Calculated properties

compound	case	theory	remark	shortest Hf–O bond length [Å]	max. Hf-O bond distance [Å]	Hf–N bond length [Å]	hafnium–oxygen bond distance to the adsorbate [Å]
monoclinic HfO2(001) after amination, with bridge-bonded NH2 at 3.8 nm⁻² and bridge-bonded OH at 3.8 nm⁻²	surface Hf atom (bonded to 5 O and N, and to O of the adsorbate; 1.3 Å below the adsorbate-free surface's top heavy atom) beside intact adsorbed RuO4, adsorption density 0.95 nm⁻²	r2SCAN+rVV10	the surface is metastable, as it has a lower form	2.00	2.22	2.22	2.38